DFT results

Q: What does PET-OMat-S (machine-learned potential) give for HgBa2Sb2 [Cmc21]?
A: The average volume per atom is 39.1 Å³ per atom.

Q: What does r2SCAN give for PbCuF6 [R-3]?
A: The average volume per atom is 14.2 Å³ per atom.

Q: What does rVV10 give for TeSeF [P-1]?
A: The average volume per atom is 22.8 Å³ per atom.

Task: estimate the SevenNet-l3i5 (machine-learned potential) result for Al5Ir4Nb [P4/mmm].
Answer: average volume per atom 14.5 Å³ per atom

Task: estimate the r2SCAN result for Ru5Ge [P2/m].
Answer: average volume per atom 13.8 Å³ per atom

Q: What does r²SCAN+D3(BJ) give for SnIr2O6 [C2/m]?
A: The average volume per atom is 12.2 Å³ per atom.

Task: estimate the LAK result for Mg4Se3O [Pm-3m].
Answer: average volume per atom 18.3 Å³ per atom

Task: estimate the r2SCAN result for Cd3S2Te [Imm2].
Answer: average volume per atom 28.3 Å³ per atom